{"compound": "Ru(hfac)2 adsorbed on Ru(0001)", "system": "hfac: hexafluoroacetylacetonate", "method": "rev-vdW-DF2", "minimum Ru-Ru bond length between adsorbate and surface [Å]": 2.52, "shortest O-Ru distance (adsorbate O, surface Ru) [Å]": 2.07, "shortest C-Ru distance (adsorbate C, surface Ru) [Å]": 2.17, "longest Ru-O bond length in the adsorbate [Å]": 2.10, "longest O-C bond length in the adsorbate [Å]": 1.42, "r_max(C–C), adsorbate-internal bonds [Å]": 1.53}